[r2SCAN+rVV10] C15H20N2O [Cc]: distance to the next valence band = 0.00 eV
[r2SCAN] CaGe2S4 [Pnma]: distance to the next valence band = 0.10 eV
[r2SCAN] InSb(P2O7)2 [Pna21]: distance to the next valence band = 0.00 eV
[r2SCAN+rVV10] TeSe [P1]: distance to the next valence band = 0.03 eV
[r2SCAN] Na3LiF4 [Cmmm]: distance to the next valence band = 0.00 eV
[r2SCAN] Na2Ni3Se4 [Fmmm]: distance to the next valence band = 0.55 eV
[r2SCAN] BiScO4 [P2/c]: distance to the next valence band = 0.00 eV
[r2SCAN] LaSbF8 [P21/m]: distance to the next valence band = 0.00 eV
[r2SCAN+rVV10] Cs4CaCl6 [R-3c]: distance to the next valence band = 0.00 eV
[r2SCAN+rVV10] Au3InTiTe4 [P-43m]: distance to the next valence band = 0.00 eV
[r2SCAN+rVV10] BaY2Te4 [Cmcm]: distance to the next valence band = 0.00 eV
[r2SCAN] CaYCuTeS2 [Cmcm]: distance to the next valence band = 0.21 eV
[r2SCAN+rVV10] C16H10BrFO [P-1]: distance to the next valence band = 0.14 eV
[r2SCAN] SrInAsO [P63mc]: distance to the next valence band = 0.00 eV
[r2SCAN+rVV10] Cs2TiTe3 [Cmcm]: distance to the next valence band = 0.02 eV
[r2SCAN] Na3Cd2SbS6 [C2/m]: distance to the next valence band = 0.01 eV
[r2SCAN+rVV10] KBi(C2O4)2·5H2O [Fdd2]: distance to the next valence band = 0.23 eV
[r2SCAN+rVV10] RbAtCl4 [I4/mcm]: distance to the next valence band = 0.00 eV
[r2SCAN+rVV10] RbTaH2Cl8 [P-1]: distance to the next valence band = 0.01 eV
[r2SCAN+rVV10] CsPmIn2Br6 [R3]: distance to the next valence band = 0.57 eV
[r2SCAN] TmMoO4Cl [C2/m]: distance to the next valence band = 0.25 eV
[r2SCAN+rVV10] P2TeSe6 [R3]: distance to the next valence band = 0.39 eV
[r2SCAN+rVV10] Cs2YGaBr6 [P21/c]: distance to the next valence band = 0.00 eV
[r2SCAN+rVV10] C19H16N2O2 [P-1]: distance to the next valence band = 0.00 eV